Calculated properties

r2SCAN molecular dynamics predicts that one impact of a neutral 5 eV H atom on (100) face of TiN with no adsorbed species (along the surface normal, targeted 0.1 Å off the highest Ti atom, path 0.10 Å from Ti (0.2 Å deep) and 0.10 Å from N (2.2 Å deep), 0 K slab, depth zero at the host's highest atom, positive downward) (remark: one trajectory, not a mean; leaves out the loss to the electrons, which may be larger) has a projectile's kinetic energy 11 fs into the simulation of 5.82 eV.